DFT results

| Compound | Symmetry | Functional | Remark | Mixing enthalpy with respect to Cmcm TiSi₂ and Cmcm TiAl₂ [meV/atom] |
|---|---|---|---|---|
| TiAlSi | Pm, no. 6 | AM05 | doubtful: it includes the strain energy of another functional's geometry | -21.93 |
| Ti4Al3Si5 | Cm | AM05 | doubtful: it includes the strain energy of another functional's geometry | -6.265 |
| Ti₂Al₃Si | Pm, no. 6 | MACE-MPA-0 (machine-learned potential) | - | 27.95 |